Computed values

According to r2SCAN+rVV10 with HSE06 band edges, the CuI(100) [F-43m]/PbZrO3(001) [Pbam] heterojunction has a VBO (CuI − PbZrO3) of 1.05 eV and a CBO (CuI − PbZrO3) of 0.0705 eV.
At the r2SCAN+rVV10 with HSE06 band edges level, the MgO(100) [Fm-3m]/BaO2(001) [I4/mmm] heterojunction shows a VBO (MgO − BaO2) of -0.601 eV and a CBO (MgO − BaO2) of 2.24 eV.
At the r2SCAN+rVV10 with HSE06 band edges level, F-43m AlAs(110) on F-43m ZnSe(110) shows a VBO (AlAs − ZnSe) of 0.566 eV and a CBO (AlAs − ZnSe) of 0.205 eV. As measured, the interface of AlAs with ZnSe has a valence band offset of 0.2 eV (in size, (001) face, Se-rich interface).
According to r2SCAN+rVV10 with HSE06 band edges, the RbCl(100) [Fm-3m]/Ca2SnO4(101) [Pbam] heterojunction, coincidence cell 2 has a VBO (RbCl − Ca2SnO4) of -1.15 eV and a CBO (RbCl − Ca2SnO4) of 0.664 eV.